Calculated properties

When P in place of one Si atom in the top plane of the Si-terminated C54-TiSi2(111) surface (axes a < b < c) is calculated with RPBE on rescaled rev-vdW-DF2 geometries (remark: the same calculation in rev-vdW-DF2 missed its lab check on pure metals; the clean surface is partly reconstructed), the energy change on replacing one silicon atom with phosphorus drawn from gaseous PH3 less 3/2 H2, the removed atom going to solid silicon is -0.48 eV and the E_segr from a like site at 4.4 Å depth to this site (negative if exothermic) is -0.37 eV.

When Al in place of one Ni atom 0.7 Å below the Ni-terminated δ-Ni2Si(100) surface (axes b < a < c, Al relaxes off the site) is calculated with rev-vdW-DF2 (remark: this method missed its lab check on pure metals; the clean slab may be magnetic), the energy to replace one nickel atom with aluminum, using solid aluminum and ferromagnetic solid nickel as reservoirs is 0.10 eV.